First-principles data

With WC, we obtain for Si5Sn (#119) (remark: doubtful: the gap is so narrow that the bands may be inverted) a hole effective mass (harmonic mean over directions) of 0.183 mₑ.
With r²SCAN, we obtain for TiSb2O6F2 (#147) (remark: doubtful) a hole effective mass (harmonic mean over directions) of 4.288 mₑ.
With SOGGA, we obtain for SrYInSnO6 (R3) (remark: doubtful) a hole effective mass (harmonic mean over directions) of 2.490 mₑ.
With TASK, we obtain for Cs2TaNbO6 (#160) (remark: doubtful) a hole effective mass (harmonic mean over directions) of 2.566 mₑ.